Simulation summary

According to r2SCAN-D4//PBE0-D3(BJ), the gas-phase reaction Sr(C5Me5)2 + HF → Sr(C5Me5)F + C5Me5H (remark: not checked against measurements; the saddle lies below the separated products; the reactants first form a complex; the barrier from the reactants' complex may be much higher) has a one-step barrier height in enthalpy at 298 K with respect to the free reactants of -70.7 kJ mol⁻¹.